| Formula | Symmetry | Method | Remark | Mixing energy relative to In2GaAlP4 and In2GaAlSb4 in the I-4 structure [meV atom⁻¹] |
|---|---|---|---|---|
| In2GaAlSb3P | P1 | PBEsol+D3(BJ) | doubtful: it includes the strain energy of another functional's geometry | 20.26 |